DFT results

BaMn2NAs (I4mm) | M06-SX | maximum local spin moment: 3.728 μB
NiSiO3 (R-3), -2.25% uniaxial strain along [0001], other dimensions held | PBEsol+U+SOC | maximum local spin moment: 1.751 μB | magnitude of the largest atomic orbital magnetic moment: 0.170 μB
MgCrTeO$_{6}$ (No. 149) | HSEsol | maximum local spin moment: 1.766 μB
Ba$_{2}$SrNiO$_{4}$ (No. 15) | LDA+U | maximum local spin moment: 1.437 μB